Simulation summary

RPBE run on tetragonal Ta2Se (001) (space group P4/nmm) finished: RPBE ΔE_ads(*H) = 0.38 eV, RPBE ΔE_ads(*Cl) = -0.05 eV, difference in energy of adsorption (H minus Cl) at the GGA-RPBE level = 0.43 eV
RPBE run on orthorhombic Cr2MoC2 (101) (space group Pnma), slab: large finished: RPBE ΔE_ads(*H) = -0.55 eV